| crystal | functional | net atomic charge of Rh in the product from Hirshfeld population analysis [e] | net atomic charge of Si in the product from Hirshfeld population analysis [e] |
|---|---|---|---|
| formation of Rh(SiH2Cl)(CO)4 from RhH(CO)4 and SiHCl via gas-phase insertion | ωB97X-D3(BJ) | 0.14 | 0.17 |